DFT results

With r²SCAN, we obtain for the 99Ru Mössbauer effect in RuIrO4 (space group I41md) a Ru Mössbauer shift δ (w.r.t. Ru metal) of -0.27 mm/s, an electric quadrupole interaction parameter eQV_zz for ruthenium of 0.92 mm/s, an EFG Vzz (Ru) of 11.9 ×10²¹ V/m² and an asymmetry parameter of the electric field gradient at Ru of 0.54.

With r²SCAN, we obtain for the 99Ru Mössbauer effect in RuIr3Ga4 (space group I4/mmm) a Ru Mössbauer shift δ (w.r.t. Ru metal) of -0.67 mm/s, an electric quadrupole interaction parameter eQV_zz for ruthenium of 0.06 mm/s, an EFG Vzz (Ru) of 0.77 ×10²¹ V/m² and an asymmetry parameter of the electric field gradient at Ru of 0.00.

Calculations on the 99Ru Mössbauer effect in Ce6RuBr10 (space group P-1) with r²SCAN yield a Ru Mössbauer shift δ (w.r.t. Ru metal) of 0.58 mm/s.

Calculations on the 99Ru Mössbauer effect in V3Ru (space group Cmcm) with r²SCAN yield a Ru Mössbauer shift δ (w.r.t. Ru metal) of 0.24 mm/s, an electric quadrupole interaction parameter eQV_zz for ruthenium of -0.21 mm/s, an EFG Vzz (Ru) of -2.70 ×10²¹ V/m² and an asymmetry parameter of the electric field gradient at Ru of 0.18.

Calculations on the 99Ru Mössbauer spectrum of La4RuAg (space group C2/c) with r²SCAN yield a Ru Mössbauer shift δ (w.r.t. Ru metal) of 0.32 mm/s, an electric quadrupole interaction parameter eQV_zz for ruthenium of -0.68 mm/s, an EFG Vzz (Ru) of -8.83 ×10²¹ V/m² and an asymmetry parameter of the electric field gradient at Ru of 0.54.

With r²SCAN, we obtain for the 99Ru Mössbauer effect in YRuGa2 (space group P21/m) a Ru Mössbauer shift δ (w.r.t. Ru metal) of -0.34 mm/s, an electric quadrupole interaction parameter eQV_zz for ruthenium of -0.43 mm/s, an EFG Vzz (Ru) of -5.58 ×10²¹ V/m² and an asymmetry parameter of the electric field gradient at Ru of 0.68.

Calculations on the 99Ru Mössbauer effect in MnSnRuO6 (space group P42nm) with r²SCAN yield a Ru Mössbauer shift δ (w.r.t. Ru metal) of -0.21 mm/s, an electric quadrupole interaction parameter eQV_zz for ruthenium of 1.28 mm/s, an EFG Vzz (Ru) of 16.5 ×10²¹ V/m² and an asymmetry parameter of the electric field gradient at Ru of 0.02.

Calculations on the 99Ru Mössbauer effect in NiRuSb4 (space group P2/m) with r²SCAN yield a Ru Mössbauer shift δ (w.r.t. Ru metal) of -0.52 mm/s, an electric quadrupole interaction parameter eQV_zz for ruthenium of 0.88 mm/s, an EFG Vzz (Ru) of 11.3 ×10²¹ V/m² and an asymmetry parameter of the electric field gradient at Ru of 0.61.

Calculations on the 99Ru Mössbauer effect in ScRuZn4 (space group F-43m) with r²SCAN yield a Ru Mössbauer shift δ (w.r.t. Ru metal) of -0.62 mm/s and an electric quadrupole interaction parameter eQV_zz for ruthenium of 0.00 mm/s.

Calculations on the 99Ru Mössbauer effect in CmRuCu (space group Imma) with r²SCAN yield a Ru Mössbauer shift δ (w.r.t. Ru metal) of 0.01 mm/s, an electric quadrupole interaction parameter eQV_zz for ruthenium of -0.39 mm/s, an EFG Vzz (Ru) of -5.01 ×10²¹ V/m² and an asymmetry parameter of the electric field gradient at Ru of 0.11.

Calculations on the 99Ru Mössbauer effect in Sr2RuPt3Ge4 (space group P-4m2) with r²SCAN yield a Ru Mössbauer shift δ (w.r.t. Ru metal) of -0.55 mm/s, an electric quadrupole interaction parameter eQV_zz for ruthenium of -0.15 mm/s, an EFG Vzz (Ru) of -1.96 ×10²¹ V/m² and an asymmetry parameter of the electric field gradient at Ru of 0.00.

Calculations on the 99Ru Mössbauer effect in BaNiRuO6 (space group C2) with r²SCAN yield a Ru Mössbauer shift δ (w.r.t. Ru metal) of 0.49 mm/s, an electric quadrupole interaction parameter eQV_zz for ruthenium of -1.22 mm/s, an EFG Vzz (Ru) of -15.8 ×10²¹ V/m² and an asymmetry parameter of the electric field gradient at Ru of 0.33.

Calculations on the 99Ru Mössbauer spectrum of YCoRuGa2 (space group I-4m2) with r²SCAN yield a Ru Mössbauer shift δ (w.r.t. Ru metal) of -0.31 mm/s, an electric quadrupole interaction parameter eQV_zz for ruthenium of 0.53 mm/s, an EFG Vzz (Ru) of 6.84 ×10²¹ V/m² and an asymmetry parameter of the electric field gradient at Ru of 0.00.

With r²SCAN, we obtain for the 99Ru Mössbauer effect in LaRu2Sb2 (space group I4/mmm) a Ru Mössbauer shift δ (w.r.t. Ru metal) of -0.67 mm/s, an electric quadrupole interaction parameter eQV_zz for ruthenium of -0.16 mm/s, an EFG Vzz (Ru) of -2.13 ×10²¹ V/m² and an asymmetry parameter of the electric field gradient at Ru of 0.00.

Calculations on the 99Ru Mössbauer spectrum of MgRuGa2 (space group Cmcm) with r²SCAN yield a Ru Mössbauer shift δ (w.r.t. Ru metal) of -0.37 mm/s, an electric quadrupole interaction parameter eQV_zz for ruthenium of 0.14 mm/s, an EFG Vzz (Ru) of 1.84 ×10²¹ V/m² and an asymmetry parameter of the electric field gradient at Ru of 0.47.

With r²SCAN, we obtain for the 99Ru Mössbauer effect in KRu(PO4)2 (space group P-1) a Ru Mössbauer shift δ (w.r.t. Ru metal) of -0.01 mm/s, an electric quadrupole interaction parameter eQV_zz for ruthenium of 0.21 mm/s, an EFG Vzz (Ru) of 2.65 ×10²¹ V/m² and an asymmetry parameter of the electric field gradient at Ru of 0.56.

Calculations on the 99Ru Mössbauer effect in KCdRuCl6 (space group P312) with r2SCAN+rVV10 yield a Ru Mössbauer shift δ (w.r.t. Ru metal) of -0.64 mm/s, an electric quadrupole interaction parameter eQV_zz for ruthenium of 1.44 mm/s, an EFG Vzz (Ru) of 18.6 ×10²¹ V/m² and an asymmetry parameter of the electric field gradient at Ru of 0.05.

With r²SCAN, we obtain for the 99Ru Mössbauer effect in RuZn5 (space group Cmmm) a Ru Mössbauer shift δ (w.r.t. Ru metal) of -0.64 mm/s, an electric quadrupole interaction parameter eQV_zz for ruthenium of -0.42 mm/s, an EFG Vzz (Ru) of -5.48 ×10²¹ V/m² and an asymmetry parameter of the electric field gradient at Ru of 0.25.

Calculations on the 99Ru Mössbauer effect in Th2MgRuTl (space group P21/m) with r²SCAN yield a Ru Mössbauer shift δ (w.r.t. Ru metal) of 0.23 mm/s, an electric quadrupole interaction parameter eQV_zz for ruthenium of -1.41 mm/s, an EFG Vzz (Ru) of -18.2 ×10²¹ V/m² and an asymmetry parameter of the electric field gradient at Ru of 0.32.

Calculations on the 99Ru Mössbauer effect in Nb12RuAu3 (space group Pmmm) with r²SCAN yield a Ru Mössbauer shift δ (w.r.t. Ru metal) of 0.15 mm/s, an electric quadrupole interaction parameter eQV_zz for ruthenium of 0.04 mm/s, an EFG Vzz (Ru) of 0.54 ×10²¹ V/m² and an asymmetry parameter of the electric field gradient at Ru of 0.24.

Calculations on the 99Ru Mössbauer effect in La4RuGa3 (space group Pmm2) with r²SCAN yield a Ru Mössbauer shift δ (w.r.t. Ru metal) of -0.34 mm/s, an electric quadrupole interaction parameter eQV_zz for ruthenium of -0.63 mm/s, an EFG Vzz (Ru) of -8.18 ×10²¹ V/m² and an asymmetry parameter of the electric field gradient at Ru of 0.74.

With r²SCAN, we obtain for the 99Ru Mössbauer effect in Ru2ZrSn (space group P4/mmm) a Ru Mössbauer shift δ (w.r.t. Ru metal) of -0.52 mm/s, an electric quadrupole interaction parameter eQV_zz for ruthenium of -0.26 mm/s, an EFG Vzz (Ru) of -3.35 ×10²¹ V/m² and an asymmetry parameter of the electric field gradient at Ru of 0.67.

With r²SCAN, we obtain for the 99Ru Mössbauer effect in Y2MnRuSi2 (space group P-4m2) a Ru Mössbauer shift δ (w.r.t. Ru metal) of -0.25 mm/s, an electric quadrupole interaction parameter eQV_zz for ruthenium of -0.15 mm/s, an EFG Vzz (Ru) of -1.96 ×10²¹ V/m² and an asymmetry parameter of the electric field gradient at Ru of 0.00.

Calculations on the 99Ru Mössbauer spectrum of La3RuTl (space group P63/m) with r²SCAN yield a Ru Mössbauer shift δ (w.r.t. Ru metal) of 0.27 mm/s, an electric quadrupole interaction parameter eQV_zz for ruthenium of -1.32 mm/s, an EFG Vzz (Ru) of -17.0 ×10²¹ V/m² and an asymmetry parameter of the electric field gradient at Ru of 0.00.